Q: What does r2SCAN+U give for monoclinic Pu2Si2O7 (space group #12)?
A: The NN Si–O separation is 1.63 Å and the NN Pu–O separation is 2.36 Å.

Task: estimate the DFT (r2SCAN) result for orthorhombic TaIr2Ge2 (tantalum iridium germanide) (space group #58).
Answer: Ge–Ge nearest-neighbor distance 2.48 Å, NN Ir–Ge separation 2.50 Å and NN Ta–Ir separation 2.76 Å

Q: What does DFT (r2SCAN) give for tetragonal ThFe2Ge2 (thorium iron germanide) (space group #139)?
A: The NN Fe–Ge separation is 2.43 Å and the NN Th–Ge separation is 3.19 Å.

Task: estimate the r2SCAN+rVV10 result for monoclinic Cs2Sc2NpS6 (cesium scandium neptunium sulfide) (space group #12).
Answer: NN Sc–S separation 2.61 Å, NN Np–S separation 2.69 Å and NN Cs–S separation 3.43 Å

Task: estimate the DFT (r2SCAN) result for hexagonal Co3Ni3Cu intermetallic (space group #176).
Answer: Ni–Ni nearest-neighbor distance 2.45 Å, Co–Co nearest-neighbor distance 2.46 Å and NN Co–Cu separation 2.47 Å

Q: What does DFT (r2SCAN) give for rhombohedral AgIn(SeO4)2 (space group #148)?
A: The NN Se–O separation is 1.62 Å, the NN In–O separation is 2.16 Å and the NN Ag–O separation is 2.90 Å.

Q: What does DFT (r2SCAN) give for TiTa2Nb (space group Fm-3m)?
A: The NN Ta–Nb separation is 2.85 Å and the NN Ti–Ta separation is 2.85 Å.

Q: What does DFT (r2SCAN) give for Mn2Fe3Al4 (space group P-3m1)?
A: The Fe–Fe nearest-neighbor distance is 2.49 Å, the NN Mn–Al separation is 2.53 Å, the Al–Al nearest-neighbor distance is 2.57 Å and the NN Fe–Al separation is 2.58 Å.

Task: estimate the DFT (r2SCAN) result for cubic Ca3Rh4In4 intermetallic (space group #217).
Answer: NN Rh–In separation 2.54 Å and NN Ca–In separation 3.30 Å

Q: What does DFT (r2SCAN) give for monoclinic Sr2Cu2TeO6Br2 (space group #14)?
A: The NN Te–O separation is 1.92 Å, the NN Cu–O separation is 1.93 Å, the NN Sr–O separation is 2.48 Å and the NN Cu–Br separation is 3.00 Å.

Q: What does DFT (r2SCAN) give for tetragonal Y2Pd4SnGe3 (yttrium palladium tin germanide) (space group #115)?
A: The NN Pd–Ge separation is 2.42 Å, the NN Pd–Sn separation is 2.64 Å and the NN Y–Ge separation is 3.17 Å.

Task: estimate the DFT (r2SCAN) result for monoclinic Fe3Ni2Pt4 intermetallic (space group #12).
Answer: NN Fe–Pt separation 2.55 Å and NN Fe–Ni separation 2.61 Å